DFT results

PBE+SOC run on rocksalt LaTe(001) surface (space group Fm-3m, no. 225), thickness t = 9.7 Å finished: work function φ = 2.70 eV
r²SCAN run on thorium gallium silicide (ThGaSi) (space group I-4m2, no. 119), (100) surface plane, thickness t = 6.2 Å finished: work function φ = 3.77 eV
rev-vdW-DF2 run on Ni2YB2C(100) surface (space group I4/mmm, no. 139), thickness t = 3.5 Å finished: work function φ = 4.56 eV
PBEsol run on hafnium vanadium oxide (HfVO4) (space group P-421m, no. 113), (100) surface plane, thickness t = 9.3 Å finished: work function φ = 5.02 eV
r²SCAN run on tungsten molybdenum silicide (WMo2Si6) (space group C222, no. 21), (001) surface plane, thickness t = 19.7 Å finished: work function φ = 4.15 eV
LDA run on rock-salt ZrN (space group Fm-3m), (001) surface, 6.9 Å film finished: work function φ = 2.62 eV [expt.: ZrN (Fm-3m): work function = 3.9 eV]
RPBE run on Ni-Cu-Sn compound Ni2CuSn (space group Ama2, no. 40), (100) surface plane, thickness t = 4.3 Å finished: work function φ = 4.31 eV
PW91 run on B33 ZrNi (space group Cmcm), (110) surface, 9.4 Å film finished: work function φ = 2.30 eV
PBEsol run on Co-Ag compound CoAg (space group P-6m2, no. 187), (11-20) surface plane, thickness t = 4.0 Å finished: work function φ = 4.51 eV
PBE run on molybdenum cobalt silicide (MoCoSi) (space group F-43m, no. 216), (110) surface plane, thickness t = 9.8 Å finished: work function φ = 4.67 eV
LDA run on PbAl2GeI2, Sn substitutional on Ge in a sheet, 1 in every 4 substituted (remark: doubtful) finished: work function φ = 4.30 eV
PBE run on B2 CoAl (space group Pm-3m), (110) surface, 6.0 Å film finished: work function φ = 4.80 eV